First-principles data

r2SCAN+rVV10 predicts that YRhZn(10-10) surface [P-62m] (slab thickness = 12.2 Å) has an electron work function of 3.2 eV. rVV10 predicts that IrNi2(001) surface [I4/mmm] (slab thickness = 10.3 Å) has an electron work function of 5.1 eV. r2SCAN predicts that MgRhSb(110) surface [F-43m] (slab thickness = 8.7 Å) has an electron work function of 4.1 eV. PBEsol gives a (100)-cut slab of Co2PtNi3Al6 (approximately 12 Å in thickness, {102}-oriented with respect to the parent tetragonal axes) an electron work function of 4.8 eV. AM05 gives Y3ScIn4(110) surface [P4/mmm] (slab thickness = 10.3 Å) an electron work function of 3.1 eV. r2SCAN gives a (010) film of Mg3In2Ga (about 14 Å thick ({110} on the underlying tetragonal axes)) an electron work function of 3.9 eV. HSE06 predicts that the (111) surface of Ni6In2C [Fm-3m] (8.6 Å film) has an electron work function of 4.8 eV. HSE06 gives the (10-10) surface of Ru3Co2 [P-3m1] (6.8 Å film) (remark: doubtful) an electron work function of 4.6 eV. r2SCAN+D3(BJ)-ATM+SOC predicts that the (100) surface of HfZrAg [I4mm] (4.8 Å film) has an electron work function of 3.6 eV. optB88-vdW predicts that Sc7Ge2Te2(010) surface [Imm2] (slab thickness = 20.6 Å) has an electron work function of 3.8 eV. LDA predicts that CoAlGe(100) surface [P4/nmm] (slab thickness = 5.8 Å) has an electron work function of 4.8 eV. r2SCAN+D3(BJ)-ATM predicts that Nb4Ru5Zn(110) surface [P4/mmm] (slab thickness = 8.9 Å) has an electron work function of 4.5 eV.